orthorhombic Zn2SeTe [Pmn2_1, no. 31] was studied in r2SCAN, where its ρ_calc equals 5.483 g/cm3, its mean nearest-neighbour distance equals 2.499 Å, its lattice constant a equals 4.176 Å, its cell length b equals 8.348 Å, its cell parameter along the c axis equals 5.861 Å and its average Zn-site bond length (4 nearest neighbors) equals 2.553 Å.
Within rVV10, TiSeTe [P-3m1] is found to have a ρ_calc of 5.506 g/cm3, a mean nearest-neighbour distance of 2.651 Å, a lattice constant a of 3.693 Å, a cell parameter along the c axis of 12.99 Å and an average Ti-site bond length (6 nearest neighbors) of 2.694 Å. In experiments on TiSeTe (CdI2 type, P-3m1), the density is 5.79 g/cm³ (X-ray diffraction).
Within r2SCAN, triclinic Pb2BeMgP2As2 [P1, no. 1] is found to have a ρ_calc of 5.520 g/cm3, a mean nearest-neighbour distance of 2.369 Å, a lattice constant a of 5.786 Å, a cell length b of 5.791 Å, a cell parameter along the c axis of 7.173 Å and a mean bond length at the Pb site for 4-fold coordination of 2.678 Å.
trigonal Pd4TeSe7 [P3m1, no. 156] was studied in r2SCAN, where its ρ_calc equals 7.291 g/cm3, its mean nearest-neighbour distance equals 2.541 Å, its lattice constant a equals 7.606 Å, its cell parameter along the c axis equals 5.028 Å, its mean bond length at the Te site for 3-fold coordination equals 2.669 Å and its mean bond length at the Se site for 3-fold coordination equals 2.538 Å.
In3YSb2Te6 [Cm] was studied in PBEsol, where its ρ_calc equals 6.206 g/cm3, its mean nearest-neighbour distance equals 3.089 Å, its lattice constant a equals 7.482 Å, its cell length b equals 12.98 Å, its cell parameter along the c axis equals 8.336 Å and its β (conventional cell) equals 107.5 °.
rhombohedral Al4Ir2Rh [R-3m, no. 166] was studied in r2SCAN, where its ρ_calc equals 9.572 g/cm3, its mean nearest-neighbour distance equals 2.518 Å, its lattice constant a equals 4.203 Å, its cell parameter along the c axis equals 20.25 Å and its average Ir-site bond length (11 nearest neighbors) equals 2.662 Å.
Within r2SCAN, V2W2CN [I-4m2] is found to have a ρ_calc of 12.10 g/cm3, a mean nearest-neighbour distance of 2.045 Å, a lattice constant a of 4.198 Å, a cell parameter along the c axis of 7.722 Å and an average V-site bond length (3 nearest neighbors) of 2.081 Å.
tetragonal La2CaSiN [P4/mmm, no. 123] was studied in r2SCAN, where its ρ_calc equals 4.953 g/cm3, its mean nearest-neighbour distance equals 2.656 Å, its lattice constant a equals 5.017 Å, its cell parameter along the c axis equals 4.795 Å and its average Si-site bond length (12 nearest neighbors) equals 3.496 Å.
Sr2Cd2SiGe [P4mm] was studied in r2SCAN, where its ρ_calc equals 5.320 g/cm3, its mean nearest-neighbour distance equals 2.995 Å, its lattice constant a equals 4.547 Å, its cell parameter along the c axis equals 7.560 Å and its average Cd-site bond length (4 nearest neighbors) equals 2.853 Å.
Within r2SCAN, Nb3VW2 [P3m1] is found to have a ρ_calc of 11.76 g/cm3, a mean nearest-neighbour distance of 2.742 Å, a lattice constant a of 4.525 Å, a cell parameter along the c axis of 5.555 Å, a mean bond length at the V site for 14-fold coordination of 2.948 Å and a mean bond length at the Nb site for 14-fold coordination of 2.960 Å.
Within rVV10, monoclinic SbNTe [P2_1/c, no. 14] is found to have a ρ_calc of 4.224 g/cm3, a mean nearest-neighbour distance of 2.241 Å, a lattice constant a of 8.758 Å, a cell length b of 4.809 Å, a cell parameter along the c axis of 9.933 Å and a β (conventional cell) of 98.16 °.
orthorhombic VZrC [Cmmm, no. 65] was studied in r2SCAN, where its ρ_calc equals 6.136 g/cm3, its mean nearest-neighbour distance equals 2.118 Å, its lattice constant a equals 6.672 Å, its cell length b equals 7.876 Å, its cell parameter along the c axis equals 3.176 Å and its average Zr-site bond length (3 nearest neighbors) equals 2.288 Å.
monoclinic Li2TeS3 [Cc, no. 9] was studied in PBEsol, where its ρ_calc equals 3.459 g/cm3, its mean nearest-neighbour distance equals 2.469 Å, its lattice constant a equals 6.452 Å, its cell length b equals 11.27 Å, its cell parameter along the c axis equals 6.679 Å and its β (conventional cell) equals 110.0 °.
hexagonal Ga2TeSe [P-6m2, no. 187] was studied in HSE06+D3, where its ρ_calc equals 5.166 g/cm3, its mean nearest-neighbour distance equals 2.506 Å, its lattice constant a equals 3.924 Å, its cell parameter along the c axis equals 16.68 Å and its average Ga-site bond length (4 nearest neighbors) equals 2.536 Å.
hexagonal LiMg5 [P-62m, no. 189] was studied in r2SCAN, where its ρ_calc equals 1.616 g/cm3, its mean nearest-neighbour distance equals 3.118 Å, its lattice constant a equals 5.486 Å, its cell parameter along the c axis equals 5.065 Å and its average Li-site bond length (12 nearest neighbors) equals 3.140 Å.
monoclinic Hf2ScLuGe8 [Cm, no. 8] was studied in r2SCAN, where its ρ_calc equals 8.691 g/cm3, its mean nearest-neighbour distance equals 2.667 Å, its lattice constant a equals 7.668 Å, its cell length b equals 7.530 Å, its cell parameter along the c axis equals 7.898 Å and its β (conventional cell) equals 104.0 °.
Within r2SCAN, tetragonal CuAlBaAs2 [I-4m2, no. 119] is found to have a ρ_calc of 5.672 g/cm3, a mean nearest-neighbour distance of 2.698 Å, a lattice constant a of 4.017 Å, a cell parameter along the c axis of 13.70 Å and an average Al-site bond length (4 nearest neighbors) of 2.517 Å.
Within PBEsol, hexagonal Sn4GaZnMn6 [P6/mmm, no. 191] is found to have a ρ_calc of 7.522 g/cm3, a mean nearest-neighbour distance of 2.623 Å, a lattice constant a of 5.196 Å, a cell parameter along the c axis of 8.871 Å and an average Mn-site bond length (10 nearest neighbors) of 2.630 Å.
Within r2SCAN, SrScRu2Ge2 [P4mm] is found to have a ρ_calc of 6.267 g/cm3, a mean nearest-neighbour distance of 2.649 Å, a lattice constant a of 4.254 Å, a cell parameter along the c axis of 7.027 Å and an average Sc-site bond length (9 nearest neighbors) of 2.885 Å.
trigonal Ru3Nb2HfN6 [P312, no. 149] was studied in PBEsol, where its ρ_calc equals 10.19 g/cm3, its mean nearest-neighbour distance equals 2.175 Å, its lattice constant a equals 5.018 Å, its cell parameter along the c axis equals 5.613 Å and its average Ru-site bond length (6 nearest neighbors) equals 2.187 Å.
hexagonal SnSc4B2Se [P-6m2, no. 187] was studied in r2SCAN, where its ρ_calc equals 4.424 g/cm3, its mean nearest-neighbour distance equals 2.573 Å, its lattice constant a equals 3.490 Å, its cell parameter along the c axis equals 14.21 Å and its average B-site bond length (6 nearest neighbors) equals 2.445 Å.
monoclinic PbMnSr2Te4 [P2/m, no. 10] was studied in r2SCAN, where its ρ_calc equals 5.803 g/cm3, its mean nearest-neighbour distance equals 3.154 Å, its lattice constant a equals 7.908 Å, its cell length b equals 4.570 Å, its cell parameter along the c axis equals 7.954 Å and its β (conventional cell) equals 109.3 °.
TaV3Nb2Ru2 [Fmmm] was studied in r2SCAN, where its ρ_calc equals 10.01 g/cm3, its mean nearest-neighbour distance equals 2.671 Å, its lattice constant a equals 6.198 Å, its cell length b equals 8.703 Å, its cell parameter along the c axis equals 8.880 Å and its mean bond length at the Ta site for 8-fold coordination equals 2.689 Å.
tetragonal indium monoarsenide [I4/m, no. 87] was studied in PBEsol, where its ρ_calc equals 6.884 g/cm3, its mean nearest-neighbour distance equals 2.759 Å, its lattice constant a equals 11.15 Å, its cell parameter along the c axis equals 2.947 Å and its average As-site bond length (8 nearest neighbors) equals 2.995 Å. As measured, InAs (cubic, F-43m) has a density of 5.67 g/cm³ (298 K).